Calculated properties

rev-vdW-DF2 gives intermetallic Sr3Ir [No. 63] a magnetic moment of 0.00 μB per atom. r2SCAN meta-GGA gives gamma-Cu9Ga4 a magnetic moment of 0.00 μB per atom. r2SCAN meta-GGA predicts that intermetallic ZrAu3 [No. 59] has a magnetic moment of 0.00 μB per atom. r2SCAN meta-GGA gives the barium calcium beryllium bromide Ba7Ca16BeBr48 [No. 157] a magnetic moment of 0.00 μB per atom. r2SCAN meta-GGA gives gurimite (Ba3V2O8) a magnetic moment of 0.00 μB per atom. r2SCAN+rVV10 predicts that the cesium cadmium telluride Cs12Cd6Te11 [No. 8] has a magnetic moment of 0.00 μB per atom. r2SCAN meta-GGA predicts that intermetallic Pd2GaSn3 [No. 122] has a magnetic moment of 0.00 μB per atom. r2SCAN+rVV10 predicts that N3SO2F [No. 9] has a magnetic moment of 0.00 μB per atom. DFT (PBEsol) gives the lanthanum copper telluride La4Cu2Te3 [No. 12] a magnetic moment of 0.00 μB per atom. r2SCAN+rVV10 predicts that CsMo35Sb14P28 [P-6] has a magnetic moment of 0.00 μB per atom. HSE06 hybrid DFT predicts that GeSi8As3 [P3m1] has a magnetic moment of 0.00 μB per atom. r2SCANh gives the strontium calcium tungsten oxide Sr2CaWO6 [No. 87] a magnetic moment of 0.00 μB per atom.